DFT results

ZnBi (space group Pbca, orthorhombic)
functional: DFT (LDA)
density of states within about 0.4 eV of the Fermi level: 0.141 states/eV per atom

Ag$_3$Cu$_3$Sn$_2$ (space group Pmm2, orthorhombic), gold on the silver site (Au$_{\mathrm{Ag}}$) (site 1 of 2), 16.7% Au
functional: revPBE
density of states within about 0.4 eV of the Fermi level: 0.275 states/eV per atom

Ru$_4$Co$_2$CuNiAl$_4$ (space group C2/m, monoclinic)
functional: LAK
density of states within about 0.4 eV of the Fermi level: 0.642 states/eV per atom
spin polarisation near the Fermi level: -17.70 %
largest spin moment on one atom: 1.816 μB

NiAs-type CrTe (11$\bar{2}$0) surface (space group P6$_3$/mmc, hexagonal), 8.1 Å film
functional: DFT-PBEsol
density of states within about 0.4 eV of the Fermi level: 0.637 states/eV per atom
spin polarisation near the Fermi level: 41.62 %
largest spin moment on one atom: 3.510 μB

SnGe7 (space group Amm2), neutral Ge vacancy (site 2 of 5), 32-atom cell
functional: DFT-PBE
density of states within about 0.4 eV of the Fermi level: 0.208 states/eV per atom

Si2CGe (space group P-4m2), neutral C vacancy, under -1% of biaxial strain in the (001) plane (on the ordered crystal's own axes), 32-atom cell
functional: GFN1-xTB (tight binding)
density of states within about 0.4 eV of the Fermi level: 0.310 states/eV per atom

Ta$_2$W$_3$N$_5$ (space group P$\bar{6}$m2, hexagonal), niobium on the tungsten site (Nb$_{\mathrm{W}}$) (site 2 of 2), 1 in 12
functional: DFT-PBE
density of states within about 0.4 eV of the Fermi level: 0.386 states/eV per atom

Zr$_2$Ta$_5$C$_7$ (space group C2/m, monoclinic)
functional: r2SCAN+D3(BJ)
density of states within about 0.4 eV of the Fermi level: 0.273 states/eV per atom